* clean Ru(0001) surface, RuO4 adsorbed on a full inhibitor layer of hexafluoroacetylacetone (enol) (bound by Hhfac → C5HO2F6* + ½ H2; 2.5 per nm²), less one molecule per cell,, simulation cell cross-section 1.57 nm²: r²SCAN+rVV10 shortest distance from the molecule's O to the surface's Ru 1.87 Å, height of the precursor's Ru above the undisturbed layer's top heavy atom -1.8 Å, net Bader charge of the adsorbed molecule -1.29 e